Computed values

* In2Au4MgCa (space group R-3m, No. 166): GGA-PBEsol V/N 19.6 Å3/atom
* HCoOCl (space group P6_3mc, No. 186): HSE largest single-site spin moment (m_max) 2.700 Bohr magnetons
* Hf3SrN4 (space group P6_3/mmc, No. 194), nitrogen-site arsenic (6-fold site), 1 in every 24 substituted: r²SCAN (remark: doubtful: two programs disagree under PBEsol) ΔE_sub 4.19 eV
* MnSe (space group I-4m2, No. 119), neutral interstitial selenium, supercell of 32 atoms: GGA-PBEsol greatest distance moved by any host atom 0.499 angstrom
* VWO4 (space group Pbcn, No. 60), (010) facet, thickness t = 16.6 Å: r²SCAN (remark: not the ground state) largest single-site spin moment (m_max) 2.155 Bohr magnetons
* CoRhScSi2 (space group I-4m2, No. 119), neutral rhodium antisite on the cobalt site, supercell of 25 atoms: GGA-PBEsol electronic density of states near the Fermi level (within about 0.4 eV) 0.479 states/eV per atom
* ferroelectric α-ZnK2Br4, neutral potassium-site vacancy (site 2 of 2), 28-atom supercell, referenced to the pure elements: PET-OMat-S (machine-learned potential) energy of formation 3.70 eV
* CaAl4 (space group I4/mmm), (100) surface, 6.4 Å film: GGA-PBEsol work function Φ 4.14 eV
* Ga2Zn3Ag2 (space group C2/m, No. 12): GGA-PBEsol (remark: doubtful: it relaxed to a cell whose proportions differ from the given one's by over 8%) lowest optical phonon frequency at Γ (imaginary shown as negative) 75.61 1/cm
* Sc2SbTe (space group P4/mmm, No. 123), (110) facet, thickness t = 5.8 Å: r2SCAN+SOC electronic density of states near the Fermi level (within about 0.2 eV) 0.614 states/eV per atom
* Ir3Ca5O12 (space group P-62m, No. 189): GGA-PBEsol elastic constant C33 373.0 GPa, elastic constant C44 59.10 GPa, ν_H 0.279, longitudinal acoustic velocity (polycrystalline average) 5.795 km s⁻¹, transverse elastic wave velocity in the polycrystal 3.210 km s⁻¹, Debye characteristic temperature from elastic data 465.3 K
* ZnGeO3 (space group Pnma), (100) surface, 7.6 Å film: rigid-ion Morse (force field) specific surface energy 1.70 J/m2
* alpha-cristobalite SiO2, silicon-site gold, dopant: Au, 12.5%: RS-DDH theoretical largest spacing between adjacent energy levels near the Fermi level 3.502 eV, theoretical ε(lowest unoccupied) − ε(highest occupied) 3.130 eV, total magnetic moment per cell 1 Bohr magnetons, largest single-site spin moment (m_max) 0.336 Bohr magnetons; vs experiment: undoped SiO2 (amorphous, fused silica): band gap = 8.9 eV
* Eu5Pd2 (space group C2/c): GGA-PBEsol V/N 29.5 Å3/atom
* NiPtCoFe (space group R3m, No. 160), (11-20) facet, thickness t = 6.5 Å: HSE (remark: doubtful: the k-mesh, or the interpolation on it, may be too coarse) work function Φ 4.38 eV
* In2Ga3P2Sb3 (space group Cm): HSE lattice parameter along the a axis 14.13 angstrom, cell parameter along the b axis 4.264 angstrom, c-axis lattice parameter 10.38 angstrom, theoretical density 5.261 g/cm³, average nearest-neighbour interatomic distance 2.499 angstrom, β (conventional cell) 119.1 deg
* Ta4WC2N3 (space group P3m1), neutral C interstitial, 40-atom cell, from the pure elements: BEEF-vdW (remark: doubtful: it includes the strain energy of another functional's geometry) energy of formation 5.33 eV
* Au7CuSn8 (space group P-3m1): LDA electronic density of states near the Fermi level (within about 0.4 eV) 0.358 states/eV per atom
* Cu8AgPt3 (space group C2/m, No. 12), (001) facet, thickness t = 6.4 Å: GGA-PBEsol theoretical E_gap 0.00 eV
* VHfGe (space group P4/nmm, No. 129), (100) facet, thickness t = 14.6 Å: r2SCAN+SOC electronic density of states near the Fermi level (within about 0.2 eV) 0.612 states/eV per atom
* Hf2TaAu (space group P4/mmm): r²SCAN electronic density of states near the Fermi level (within about 0.4 eV) 0.822 states/eV per atom
* BeCdO2 (space group I-42d), (110) surface, 9.8 Å film: LDA electron affinity (EA) 4.55 eV
* RhZnMgO4 (space group Imma, No. 74), rhodium-site iron, 1 in every 4 substituted: GAM electronic density of states near the Fermi level (within about 0.4 eV) 0.450 states/eV per atom, spin polarisation near the Fermi level -23.80 %, total magnetic moment per cell 5.948 Bohr magnetons, largest single-site spin moment (m_max) 3.480 Bohr magnetons
* IrCoLaGe2 (space group I-4m2, No. 119), (100) facet, thickness t = 4.1 Å: HSE (remark: doubtful: it includes the strain energy of another functional's geometry) specific surface energy 1.52 J/m2